Computed values

| Formula | Space group | System | Method | Remark | Result | experiment |
|---|---|---|---|---|---|---|
| In4Se3S | Pm | - | PBEsol | - | m_h* (harmonic average over directions) 0.264 m_0; VRH shear modulus G 19.39 GPa; E_VRH 48.44 GPa; maximum zone-centre phonon frequency ω_max of the modelled cell 283.1 cm-1; enthalpy of mixing ΔH_mix from the Pnnm end members InS and InSe 4.002 meV/atom; Poisson's ratio (Hill) 0.249 | - |
| CaCdF4 | Pmmn | - | LDA | doubtful | m_h* (harmonic average over directions) 2.882 m_0 | - |
| rhombohedral tungsten disulfide | - | nanosheet, 1L | PBE | doubtful | m_h* (harmonic average over directions) 0.404 m_0 | - |
| Sn2Ge2Te3S3 | P2_1 | - | optB88-vdW | - | m_h* (harmonic average over directions) 0.736 m_0 | - |
| YTaO4 (yttrium tantalate) | P2_1 | - | PBEsol | - | m_h* (harmonic average over directions) 1.884 m_0 | - |
| InAlO3 | R3c | - | LDA | - | m_h* (harmonic average over directions) 2.716 m_0; VRH shear modulus G 108.2 GPa; E_VRH 273.8 GPa; elastic stiffness coefficient c11 400.2 GPa; elastic stiffness coefficient c12 166.8 GPa | - |
| beta-tin nitride | - | - | PBE | doubtful: the gap is so narrow that the bands may be inverted | m_h* (harmonic average over directions) 3.179 m_0 | - |
| paraguanajuatite (bismuth selenide) | - | - | r2SCAN+D3(BJ) | - | m_h* (harmonic average over directions) 0.145 m_0 | hole mass 0.12 m_e |